HfZrCN (space group P2/m), started as P2/m (form 2); PBEsol; crystallographic density D_x: 10.20 g/cm³; average nearest-neighbor distance: 2.279 Å; unit-cell parameter a: 5.609 Å; length of lattice vector b: 3.242 Å; unit-cell parameter c: 10.76 Å; conventional-cell β: 99.97 °
BAlNP (space group R3m); PBEsol; computed energy band gap: 0.62 eV